DFT results

crystal  case  theory  remark  result
amorphous CaMgSi₂O₆ network  reaction Ca-O + H2O → Ca-OH + H-O of one molecule with one Ca-O bond, at one 2.45 Å bond picked for a low transition state and for a low product, with the attacked Ca bonded to 5 O, and the leaving O to 1 Si, 1 Mg and 1 Ca at angles of 98° and 137° to the bond  r2SCAN+rVV10  this method missed its lab check on reaction energies; a learned potential made the glass; other bonds change too; the search is unsure in glasses with a metal  ΔrG at 25 °C and gas partial pressures of 1 bar each -0.64 eV; ΔrG at 400 °C and gas partial pressures of 1 bar each 0.01 eV; ΔrG at 900 °C and gas partial pressures of 1 bar each 0.85 eV
gas-phase reaction SiCl3CH3 → SiCl2CH3 + Cl  -  a collision-limit estimate on PBE0-D3(BJ) with Lindemann falloff  not checked against measurements  log10(k_max / s⁻¹) at 300 °C in 100 Pa N₂, with k_max an upper bound on the rate constant -23.9
wurtzite AlN with Cr on 4.17% of the cation sites  stress-free, one quasi-random Al46Cr2N48 cell, lowest unconstrained path found for polarization reversal in 48 formula units  HSE06 on r2SCAN+rVV10 geometries  not checked against measurements  switching barrier Eb 92.0 meV per formula unit
dissociation of adsorbed AlClI into AlCl* and I* on Al-terminated Al₃Ti(110)  -  rev-vdW-DF2  this method missed its lab check; the top lies below the separated reactants or products  forward activation barrier from the adsorbed reactant 0.21 eV
a shorted capacitor of wurtzite AlN (0001) between Ir(111) electrodes  8 cation planes thick, fcc Ir strained to fit the film, abrupt single-domain model, at the interface that the polarization points toward  r2SCAN+rVV10  not checked against measurements  interlayer spacing between the last cation layer of the film and the first electrode layer 2.44 Å; buckling of the first electrode layer 0.05 Å; areal Bader charge density of the nearer half of the electrode -6.46 e/nm²; average net Bader charge of the outermost N in the film -2.36 e; maximum height of the film's N atoms above its outermost cation plane -0.61 Å
P on S's site beside a vacancy of S across the layer in free-standing monolayer 2H-WS₂  -  HSE06  such sites, shapes and spins missed their lab check  μ_spin, net, at charge -1 0.0 Bohr magnetons; nearest-neighbor P–W distance in charge state -1 2.42 Å; Bader net charge on phosphorus in charge state -1 -0.56 e
OSG (SiCOH) with one methyl group per Si atom (modeled as Si₂₂C₂₂O₃₃H₆₆)  one N2 molecule, at one cell's lowest site, centred 1.13 Å from the nearest atom of the undisturbed glass, closest contact N to H 2.70 Å, at rest  r2SCAN+rVV10  the glass is a bond-switching model  highest harmonic frequency from the guest-only partial Hessian 2500 1/cm; guest harm. vib. freq. (2nd highest, glass fixed) 120 1/cm; ω_harm of the guest (3rd highest mode, fixed host) 100 1/cm; 4th highest guest harmonic frequency in the frozen-host approximation 90 1/cm; 5th highest guest harmonic frequency in the frozen-host approximation 70 1/cm; 6th highest guest harmonic frequency in the frozen-host approximation 60 1/cm
bimolecular oxidative-addition reaction between Rh(CH₂CHCH₂)(CO)₂(g) and HCl(g) producing RhH(CH₂CHCH₂)Cl(CO)₂(g)  -  r2SCAN-D4//ωB97X-D3(BJ)  the same calculation in ωB97M-V missed its lab check on transition metals' reaction enthalpies; the path may end in a higher isomer of the product  enthalpy of reaction at 298 K -30.1 kJ mol⁻¹
H₃O⁺-assisted cleavage of the Si–N bond of Si(NH₂)₂(OH)-NH₂ (a Si3N4 model cluster) by HF in water  3 further explicit waters, etchant at 1 mol/L, its parts already together, associative path  B3LYP-D4/C-PCM  this method missed its lab check; another path, with a much lower barrier, may be taken instead; ωB97M-V's Si-N barriers are far below those from measured etch rates  rise in G at 25 °C evaluated between the same two points as the ωB97M-V barrier 37.1 kJ mol⁻¹
gaseous SnMe3(GeH3)  name: (germyl)trimethyltin  ωB97X-D3(BJ)  -  centre-to-ligand Sn–C distance 2.136 Å; internuclear separation R(Sn–Ge) 2.567 Å; C–Sn–C angle 109 degrees; angle subtended at Sn by C and Ge 110 degrees
decomposition of surface-bound Ta(CH₃NCH₂) to Ta* and CH₃NCH₂* on Al-terminated Al₃Ta (110)  -  RPBE//rev-vdW-DF2  -  forward activation barrier from the adsorbed reactant 1.44 eV
reaction Mo(CH2CHCH2)Cp(CO)2* + O* → Mo(cyclo[CCHCHCHCH])(CH2CHCH2)(CO)2* + OH* on Mo(110)  -  RPBE//rev-vdW-DF2  -  transition-state energy relative to the separately adsorbed reactants 1.94 eV
interstitial H near the GeO₂/Ge(001) interface  0.8 Å into the amorphous GeO2 from interface 1, bonded to 1 O at charge +1, bonded to 1 O at charge -1  HSE06  one site in one model; includes a wider rearrangement of the stack; the H stays a proton, with its electrons on the stack's own atoms; this method missed its lab check  thermodynamic charge-state transition energy (+1/-1) from the top of the germanium valence band 0.62 eV; (+1/-1) charge transition level below the CBM of Ge 0.05 eV; ε(+1/-1) − E_VBM, a-GeO₂ 4.15 eV; Ec − E(+1/-1), amorphous GeO₂ 1.04 eV
N on O's site in amorphous In-Zn oxide (In:Zn = 2:1)  at an O site originally bonded to Zn at 2.07 Å, Zn at 2.10 Å, In at 2.17 Å, In at 2.32 Å  HISS  a learned potential made the glass; not checked against measurements, and a related check on crystals missed; a single hole may be bound too weakly; one site in one model  (+/0) defect level below the bottom of the conduction band 0.73 eV; (0/-) defect level below the bottom of the conduction band 0.66 eV; (+/0) defect level above the top of the valence band 2.05 eV; (0/-) defect level above the top of the valence band 2.13 eV
clean TiN(100) surface  N atom (bonded to 2 C and Si) of intact adsorbed SiH3(NiPr2), coverage 0.86 per nm²  r2SCAN on r2SCAN+rVV10 geometries  the hole is probably overscreened in this small cell  net Bader charge of the core-ionized nitrogen atom, core-hole charge included -1.30 e; core-hole-induced increase in the adsorbate's Bader electron count (overestimates CT) 0.43
interstitial H in amorphous In-Zn oxide (In:Zn = 1:2)  156-atom sample no. 4  r²SCAN  a learned potential made the glass; not checked against measurements; the RPA puts such levels lower in energy  (+1/-1) transition level below the conduction band minimum (most stable site for each charge state, hydride only for charge -1) -1.25 eV
amorphous In-Ga-Zn oxide (In:Ga:Zn = 4:2:3)  O atom (bonded to 2 In and 1 Ga; 2.92 Å from the defect) at interstitial H (charge +1; as a hydroxyl; nearest metals Zn at 2.3 Å, Zn at 2.4 Å, Zn at 2.4 Å, In at 2.5 Å and Ga at 3.0 Å)  r²SCAN  not checked against measurements; a learned potential made the glass; without the cell's charged background, about 0.2 eV higher per unit of positive charge; with the core hole its sign may differ  O 1s XPS binding energy shift (initial-state approximation) referenced to the mean of all O sites in the defect-free film 0.40 eV; O 1s BE shift (initial state only, same atom, defective minus pristine) 0.11 eV
H-terminated Si(001)-(2×1) with one subsurface Sn atom directly below the reaction site  reaction H* + H* → H2(g) (recombinative desorption) at neighbouring atoms of two dimers in one row (Si-H and Si-H), 2.36 nm² cell  r2SCAN+rVV10  not checked against measurements  energy change of reaction, final state = separated products 2.32 eV; ΔEr to the adsorbed product state, prior to desorption 2.29 eV; desorption energy of the volatile product 0.04 eV
amorphous SiOCN with 11% H (modelled as Si40O40N18C10H14)  one CH4 molecule, at one cell's bottleneck, in a ring of 9 Si, 6 N and 3 O atoms, centred 1.74 Å from the nearest atom of the undisturbed glass, closest contact H to H 1.84 Å, at the transition state  r2SCAN+rVV10  the glass is a bond-switching model  net AIM charge on the molecule -0.01 e; maximum bond length in the molecule 1.092 Å; maximum displacement d_max of any glass atom 0.75 Å; strain energy of the glass network 0.43 eV
Si-terminated TaSi₂(10-12) with one Ta atom 0.8 Å below the surface replaced by In  In relaxes off the site  rev-vdW-DF2  -  h_In above the clean-surface top atomic plane 0.79 Å; distance of In from the ideal lattice position 1.58 Å; closest indium–silicon contact distance 2.79 Å; Bader charge on In 0.40 e; max. host atom displacement 0.84 Å
elementary step *O₂ → 2 *O on Rh(111) in the presence of 1.9 adsorbed EtCp per nm²  1.57 nm² cell  harmonic transition-state theory on rev-vdW-DF2  this method missed its lab check on clean surfaces' barriers; any barrier to entering the layer is left out  log₁₀ of the reaction probability per gas-surface collision at 300 °C, without blocking by the layer 0.0
amorphous oxide of In and Ga in the atomic ratio 3:1  O atom (neighbours In at 2.08 Å (which has 5 O), In at 2.08 Å (5 O), In at 2.13 Å (6 O)), defect-free, quenched sample 2  r2SCAN ΔSCF  not checked against measurements; a learned potential made the glass  EB(O 1s) − ⟨EB(O 1s, defect-free film)⟩ 0.02 eV
amorphous indium gallium zinc oxide with an atomic ratio of In:Ga:Zn = 1:4:1  Ga atom (neighbours O at 1.81, 1.86 and 1.87 Å; H at 1.62 Å; nearest metal Ga at 2.95 Å; 1.62 Å from the defect) at an O vacancy holding two H (charge +1; as two H on metals; the missing O was bonded to 3 Ga and 1 Zn; nearest metals Ga at 1.8 Å, Ga at 2.0 Å, Ga at 2.4 Å, Zn at 2.5 Å and Ga at 3.5 Å)  LAK on r2SCAN geometries  a learned potential made the glass; the structure isn't a minimum in HSE06; this form is never the stable one in HSE06  site-projected s spin magnetisation (PAW sphere) 0.001 electrons; p-orbital spin population in the atom's PAW sphere 0.003 electrons; d spin density integrated over the atom's PAW sphere 0.001 electrons
[Si(C₄H₄O₆)(OH)₃]⁻(aq)  trigonal bipyramidal, singlet, ligand bound by 1 alcohol O and 1 carboxyl O, protonated at alcohol O and carboxyl O; ligand, in any protonation state: L-tartrate  ωB97M-V/SMD//B3LYP-D4 with 12 explicit outer waters  -  summed IAO partial charge of the outer waters -0.03 e